Simulation summary

Compound	Symmetry	Theory	Remark	Mean altermagnetic splitting in HSE06 [eV]
CuFeBr4	P-42c, no. 112	a study of an altermagnet's splitting in HSE06 (with r2SCAN+rVV10's k-mesh correction)	from a coarse k-mesh	0.044
NaLiMn2Cl6	Pmn2_1, no. 31	a study of an altermagnet's splitting in HSE06 (with r2SCAN's k-mesh correction)	from a coarse k-mesh	0.007